{"formula": "an intermediate of the gas-phase protolysis ScCp3 + N2H4 → Sc(NH2NH)Cp2 + CpH", "case": "singlet, whose only reacting bonds are the old H-N and the new Sc-N", "xc": "r²SCAN-D4//ωB97X-D3(BJ)", "remark": "not checked against measurements", "298 K enthalpy referenced to the isolated reactants [kJ mol⁻¹]": -37.8}
{"formula": "the reactant complex of the gas-phase reaction Ru(cyclo[CHCHCHCHN])(EtCp) + Si(O)(OSiH3)3 → Ru(cyclo[C(CHCH3)CHCHCHCH])(cyclo[CHCHCHCHN]) + Si(OH)(OSiH3)3", "case": "doublet; second reactant: a molecular model of a non-bridging oxygen, which is an Si-O radical; surface modeled: silica", "xc": "PBE0-D3(BJ)//ωB97X-D3(BJ)", "remark": "not checked against measurements", "298 K enthalpy referenced to the isolated reactants [kJ mol⁻¹]": -118.0}
{"formula": "an intermediate of the gas-phase ligand exchange MoCl4 + Al(C2H5)3 → Mo(C2H5)Cl3 + Al(C2H5)2Cl", "case": "triplet, with both the old and the new bonds", "xc": "r²SCAN-D4//ωB97X-D3(BJ) (ωB97X-V for some structures)", "remark": "not checked against measurements", "298 K enthalpy referenced to the isolated reactants [kJ mol⁻¹]": -106.5}
{"formula": "intermediate in the gas-phase reaction PtCl2(CO)2 + SiHCl3 → Pt(SiCl3)Cl(CO)2 + HCl", "case": "singlet, whose only reacting bonds are the old Pt-Cl and the new Pt-Si", "xc": "PBE0-D3(BJ)//ωB97X-D3(BJ)", "remark": "not checked against measurements", "298 K enthalpy referenced to the isolated reactants [kJ mol⁻¹]": 32.4}